{"formula": "In2ZnSc", "sg": "P4/mmm", "xc": "DFT (PBEsol)", "intrinsic resistivity at 300 K [μΩ-cm]": 10.3}
{"formula": "Cu2Ni3Y", "sg": "P6/mmm", "case": "+1.5% biaxial strain in the (0001) plane, other dimensions held", "xc": "WC", "density of states within about 0.2 eV of the Fermi energy [states/eV per atom]": 0.715, "strain energy E_s [meV atom⁻¹]": 5.387, "direction-averaged in-plane stress σ_ip (positive for tension) [GPa]": 4.910}
{"formula": "Zr3N2", "sg": "R-3m", "case": "+1.2% uniaxial strain along [1-100]", "xc": "HSEsol", "density of states within about 0.2 eV of the Fermi energy [states/eV per atom]": 0.310, "strain energy E_s [meV atom⁻¹]": 2.222, "uniaxial stress (+ tensile, − compressive) [GPa]": 4.209}
{"formula": "K2CaCl4", "sg": "C2/m", "xc": "DFT (PBEsol)", "computed band-gap energy [eV]": 5.06}